DFT results

Compound; Case; Functional; Remark; Result
InGaZnO4:Ge (R3m) at a doping concentration of 7.7×10²⁰ cm⁻³ (6.25% of In replaced); crystal with Ga and Zn in separate layers, periodic array of neutral dopants, at the undoped r2SCAN lattice, no spin-orbit coupling; LAK on r2SCAN geometries; the same calculation in HSE06 missed its lab check; "Fermi level above the valence band edge 2.844 eV; rise of the absorption edge 0.874 eV; optical effective mass of the electrons 0.399 m_e; unscreened plasma energy 1.63 eV"
clean CoSi2(111) with the surface stacking sequence Si/Co/Si; "Si atom (in Cl5Si2; bonded to 3 Cl and Si) of reacted Si2Cl6 (split into Cl5Si2 (on Co) and Cl (on Co and Si)), coverage 0.91 per nm²"; r2SCAN on r2SCAN+rVV10 geometries; other products may be lower; "Bader charge of Si (ground state) 2.00 e; Bader charge of Si (with the core hole, counting its charge) 1.37 e; adsorbate's gain of Bader electrons with the core hole (which overstates the charge transfer) 0.61"
isolated neutral Br–Sb atom pair; lowest electronic state found, relative to the separate atoms; scalar-relativistic Hartree-Fock; not checked against measurements; "interaction energy (1.3 Å apart) 65.09 eV; interaction energy (1.4 Å apart) 44.13 eV; interaction energy (1.5 Å apart) 29.51 eV; interaction energy (1.6 Å apart) 19.30 eV; interaction energy (1.8 Å apart) 7.312 eV; interaction energy (2 Å apart) 1.773 eV"
interstitial H near the interface of amorphous Al2O3 on amorphous InGa3Zn2O8; 1.3 Å into the amorphous InGa3Zn2O8 from interface 2, bonded to 1 O at charge +1, bonded to 1 Ga + 1 In at charge -1; r2SCAN; "one site in one model; one charge is only metastable; not converged with the cell's size; its depth differs with its charge; the same calculation in HSE06 missed its lab check"; transition level above valence band of amorphous InGa3Zn2O8 (+1/-1) 2.80 eV
gaseous YCl3(NHMe2); name: trichloro(dimethylamine)yttrium; ωB97M-V without VV10//ωB97X-D3(BJ); -; dipole moment 5.52 D
gaseous TeBr⁺; cation of: tellurium monobromide; ωB97M-V//ωB97X-D3(BJ); -; ground-state spin multiplicity 3
amorphous In-Ga-Zn oxide (In:Ga:Zn = 4:1:1); "In atom (bonded to 5 O; 3.19 Å from the defect) at an O vacancy (charge +2; the missing O was bonded to 2 In and 1 Ga; nearest metals In at 2.1 Å, In at 2.2 Å, Ga at 2.2 Å, In at 3.2 Å and In at 3.9 Å)"; HSE06 on r2SCAN geometries; "such values missed their lab check, which had only other elements; a learned potential made the glass"; quadrupole coupling C_Q of ¹¹⁵In 194 MHz
a-InGaZnO4 (cooling rate 270 K/ps); "In atom (bonded to 4 O; 3.61 Å from the defect) at an O vacancy holding one H (charge +1; as H on metal; the missing O was bonded to 2 In and 2 Zn; nearest metals Zn at 2.0 Å, Zn at 2.0 Å, In at 2.1 Å, Zn at 3.2 Å and Ga at 3.3 Å)"; r2SCAN; "not checked against measurements; a learned potential made the glass; includes a lasting rearrangement of the glass; without the cell's charged background, about 0.2 eV higher per unit of positive charge; with the core hole its sign may differ"; "initial-state In 1s binding-energy shift (relative to its element's mean in the defect-free film) -0.02 eV; initial-state In 1s binding-energy shift (relative to the same atom without the defect) -0.14 eV"